{"compound": "RbSnVCl6", "space_group": "P312, trigonal", "method": "r2SCAN+U+rVV10", "mean V spin magnetic moment including the spin polarization it induces [μB]": 2}
{"compound": "CsNaFe2I8", "space_group": "P-3, trigonal", "method": "r2SCAN+U+rVV10", "mean Fe spin magnetic moment including the spin polarization it induces [μB]": 5}
{"compound": "BaCu(CO3)2", "space_group": "P-1, triclinic", "method": "r2SCAN+U", "mean Cu spin magnetic moment including the spin polarization it induces [μB]": 1}
{"compound": "LaMnN3", "space_group": "P-1, triclinic", "method": "r2SCAN", "mean Mn spin magnetic moment including the spin polarization it induces [μB]": 2.51}
{"compound": "PtRhSnO6", "space_group": "P42nm", "method": "r2SCAN", "remark": "Some of its fitted couplings may be false, so none of these values can be relied on", "mean Rh spin magnetic moment including the spin polarization it induces [μB]": 1}
{"compound": "Y2Fe2Ga2C", "space_group": "C2/m, monoclinic", "method": "r2SCAN", "mean Fe spin magnetic moment including the spin polarization it induces [μB]": 2.17}
{"compound": "Cr(BF4)2", "space_group": "C2/c, monoclinic", "method": "r2SCAN+U", "mean Cr spin magnetic moment including the spin polarization it induces [μB]": 4}
{"compound": "CaCrIrO6", "space_group": "P-31c, trigonal", "method": "r2SCAN", "mean Cr spin magnetic moment including the spin polarization it induces [μB]": 1.56, "mean Ir spin magnetic moment including the spin polarization it induces [μB]": 2.17}